DFT results

When adsorbed Al(acac)Cl2 on the aluminum-terminated (100) face of NiAl (acac: acetylacetonate) is calculated with RPBE//rev-vdW-DF2 (remark: the same calculation in rev-vdW-DF2 missed its lab check on binding energies; an adsorbate has partly split), the Gibbs free energy change on adsorption (harmonic) at 200 °C and 10 Pa is -0.06 eV, the Gibbs free energy change on adsorption (harmonic) at 300 °C and 10 Pa is 0.26 eV and the Gibbs free energy change on adsorption (harmonic) at 400 °C and 10 Pa is 0.58 eV.